DFT results

Q: What does r2SCAN+rVV10 + harmonic transition-state theory on rescaled rev-vdW-DF2 geometries and vibrations give for inward diffusion of N at the Si/Ti-terminated C54-TiSi2(131) surface (axes a < b < c, the most weakly bound atom of an adsorbed layer of 5.4 N atoms/nm² (4 per cell), with the others left on the surface, from its most stable site up to 2.15 Å deep to that 2.15 to 4.3 Å deep) (remark: not checked against measurements; metastable, as a structure with a displaced host atom lies lower)?
A: The base-10 logarithm of the rate constant in s⁻¹ at 200 °C is -9.9, the base-10 logarithm of the rate constant in s⁻¹ at 300 °C is -5.9 and the base-10 logarithm of the rate constant in s⁻¹ at 400 °C is -3.1.